Compound	Symmetry	System	Functional	Remark	Result
Zr₄Sb₂AsP	#164	neutral missing Zr atom (3-fold site), 32-site supercell	r²SCAN	-	density of states within about 0.4 eV of the Fermi level 0.429 states/eV per atom
Sr3RhN3	P63/m	Co substituting for Rh, 1 in 4	DFT-LDA	-	density of states within about 0.4 eV of the Fermi level 0.683 states/eV per atom; spin polarisation near the Fermi level -5.94 %; net spin moment of the cell 2.14 μB; largest spin moment on one atom 0.884 μB
Fe₃AlN₄	#160	neutral missing Al atom, 32-site supercell	GGA-PBEsol	-	density of states within about 0.4 eV of the Fermi level 0.671 states/eV per atom; spin polarisation near the Fermi level -0.66 %
TiCu₂Al₃	#6	-	rVV10	-	density of states within about 0.4 eV of the Fermi level 0.425 states/eV per atom
Y₂PtNi₃Si₄	#115	-	BEEF-vdW	-	density of states within about 0.4 eV of the Fermi level 0.473 states/eV per atom
Zr3TaC2N2	R-3m	neutral C vacancy, 32-atom cell	r²SCAN	-	density of states within about 0.4 eV of the Fermi level 0.292 states/eV per atom
MnAl₂	#63	-	HSE	not the ground state	density of states within about 0.4 eV of the Fermi level 0.381 states/eV per atom; spin polarisation near the Fermi level -15.98 %; largest spin moment on one atom 3.977 μB
La₂NiN₂	#139	neutral missing N atom, 25-site supercell	r2SCAN+rVV10	-	density of states within about 0.4 eV of the Fermi level 0.328 states/eV per atom
marcasite-type NiSe₂	#58	Co at the Ni position, 1 in every 8 substituted	GGA-PBEsol	-	density of states within about 0.4 eV of the Fermi level 0.638 states/eV per atom
Nb₄CoAs	#124	-	r²SCAN	-	density of states within about 0.4 eV of the Fermi level 0.739 states/eV per atom
L12 FePd₃	-	Re at the Pd position, 1 in every 24 substituted	r²SCAN	doubtful	density of states within about 0.4 eV of the Fermi level 0.763 states/eV per atom; spin polarisation near the Fermi level -37.97 %; net spin moment of the cell 32.56 μB; largest spin moment on one atom 3.485 μB
HfZrTiNi₄As₄	#6	Nb at the Ti position, 1 in every 4 substituted	GGA-PBEsol	-	density of states within about 0.4 eV of the Fermi level 0.427 states/eV per atom